PmCu2BS4 (Ama2); HSE06 hybrid DFT (remark: 4f levels left out); theoretical energy gap: 1.7 eV
Co1 Fe2 (No. 139); r2SCAN meta-GGA; volume per atom: 11 Å^3/atom
Re2 W1 Zr6 (No. 63), (001) surface; r2SCAN meta-GGA; electron work function: 4.0 eV
ordered Sr0.5Ca0.5NiH3 (No. 38); r2SCAN meta-GGA; formation energy per atom: -0.5 eV per atom